Simulation summary

HSE06 hybrid DFT gives ZnAl4As4Se (R3m) a cell volume per atom of 23 A^3/atom.

MACE-MPA-0 (machine-learned potential) gives tetragonal MgSc2Hf (P4/mmm, #123) a cell volume per atom of 23 A^3/atom.

r²SCAN+SOC gives rhombohedral PtSe (R3m, #160) (+1% biaxial strain in the (0001) plane) a cell volume per atom of 19 A^3/atom.

r2SCAN meta-GGA gives rhombohedral In3AlPAs3 (R3m, #160) (-3% uniaxial strain along [1-100]) a cell volume per atom of 26 A^3/atom.

optB88-vdW predicts that rhombohedral Ti3Mo2 (R-3m, #166) (+2% biaxial strain in the (0001) plane) has a cell volume per atom of 17 A^3/atom.

HSE06 hybrid DFT predicts that monoclinic BaCu2Ga (C2/m, #12) has a cell volume per atom of 23 A^3/atom.

GFN1-xTB (tight binding) gives tetragonal Ge2Si (I-4m2, #119) a cell volume per atom of 24 A^3/atom.

DFT (PBEsol) predicts that Ta2PdAuAl2 (C2/m) has a cell volume per atom of 16 A^3/atom.